Calculations on wurtzite BeSe with rSCAN yield a theoretical E_g^dir of 4.513 eV. Experiment gives BeSe (zincblende, F-43m) a smallest direct gap of 5.5 eV (direct gap at zone centre). With PBE+D3(BJ), we obtain for Ga4GeS8 (space group C2/m, monoclinic) a theoretical E_g^dir of 0.805 eV. With DFT (r2SCAN), we obtain for tetragonal AgGaS2(110) surface (4.1 Å film) a theoretical E_g^dir of 3.095 eV. As measured, bulk AgGaS2 (chalcopyrite, I-42d) has a band gap of 2.64 eV. Calculations on WMoO6 (space group Pm) with HSE06@PBE yield a theoretical E_g^dir of 3.905 eV.